First-principles data

Within PET-OMat-S (machine-learned potential), W3VC2Si2 (P3m1, no. 156) is found to have a Hill-averaged shear modulus GH of 105.5 GPa, an isotropic Young's modulus in the Voigt–Reuss–Hill (VRH) scheme of 274.3 GPa, an elastic constant C11 of 330.1 GPa, an elastic constant C12 of 152.5 GPa, an elastic constant C13 of 188.4 GPa and an elastic constant C33 of 351.8 GPa.
SiC (silicon carbide) (I212121, no. 24) (+0.5% biaxial strain in the (001) plane) was studied in vdW-DF3-opt2, where its elastic strain energy equals 0.466 meV per atom and its average in-plane stress (tensile positive) equals 1.482 GPa.